Simulation summary

formula  space group  theory  electronic permittivity behind the polarons  mean energy of the longitudinal polar phonons [meV]
Ba3HfNb4O15  P4bm  r2SCAN meta-GGA  4.93  63